First-principles data

Task: estimate the rev-vdW-DF2 result for MoCp(CO)2(NO) adsorbed on Mo(110) precovered with 6.8 O per nm² (lateral cell area: 1.75 nm²) (remark: an adsorbed state may be short-lived).
Answer: shortest Mo(adsorbate)–Mo(surface) bond length 2.78 Å, minimum bond length from adsorbed-species carbon to surface molybdenum 2.21 Å, minimum bond length from adsorbed-species oxygen to surface molybdenum 2.10 Å, minimum bond length from adsorbed-species nitrogen to surface molybdenum 2.10 Å, maximum Mo–C bond distance in the adsorbate 2.35 Å and length of the C–C bond in the adsorbed state 1.43 Å